Simulation summary

compound & case & theory & remark & site-averaged initial-state O 1s CLBE shift relative to the same sites without the defect [eV] \\
\hline
low-density amorphous structure of InGaZnO$_{4}$ at 5.53 grams per cubic centimetre & 12 non-hydroxyl O atoms (those within 4 Å of the defect) at interstitial H (charge +1; as a hydroxyl; nearest metals In at 2.6 Å, In at 2.6 Å, In at 2.7 Å, Ga at 2.8 Å and Ga at 2.8 Å) & r2SCAN & not checked against measurements; a learned potential made the glass; includes a lasting rearrangement of the glass; without the cell's charged background, about 0.2 eV higher per unit of positive charge & 0.01 \\